## antiferrodistortive SrTiO3, point defect Ag_Ti, 1/8 substitution
PET-OMat-S (machine-learned potential) results
ΔE_sub: 10.95 eV

## NbIr in P4/mmm, Mo substituting for Ir, 1 in 16
PET-OMat-S (machine-learned potential) results
ΔE_sub: 1.87 eV

## orthorhombic GeS2 in Fdd2, orthorhombic, point defect Te_Ge (site 2 of 2), 1/12 substitution
r²SCAN results
ΔE_sub: 2.26 eV

## orthorhombic IrPtSi4 in Fddd, orthorhombic, point defect Al_Si, 1/16 substitution
PBEsol results
ΔE_sub: -0.49 eV

## hcp Fe in P63/mmc, Ge substituting for Fe, 1 in 36
r²SCAN results
remark: doubtful: the cells may be in different spin or electronic states, so their differences needn't come from the stated change
ΔE_sub: -17.63 eV

## rhombohedral Mg2CrMn3S8 in R-3m, rhombohedral, point defect As_S (next to 1 Mg and 3 Mn), 1/16 substitution
PBEsol results
ΔE_sub: 1.28 eV

## Sc7Cl12 in R-3, Al substituting for Sc (6-fold site), 1 in 14
SCAN results
remark: doubtful: it includes the strain energy of another functional's geometry
ΔE_sub: 3.21 eV

## Sr5PtAg2 in P-1, Co substituting for Pt, 1 in 4
r2SCAN+rVV10 results
ΔE_sub: 3.85 eV